Simulation summary

formula; system; theory; remark; reaction energy (from the separated reactants to the adsorbed products) [eV]
aminated monoclinic HfO2(001), with 3.8 bridging NH2 and 3.8 bridging OH per nm²; "reaction [C4H9S]* + HfCl4 → Cl* + [C4H9S]HfCl3 at a full inhibitor layer of butanethiol (bound by BuSH + NH2* → C4H9S* + NH3; 3.8 per nm²), less one molecule per cell,, 1.06 nm² cell"; rev-vdW-DF2//r2SCAN+rVV10; "not checked against measurements; in the adsorbed product the ligand only bridges to the surface; the slab has a lower form"; -0.94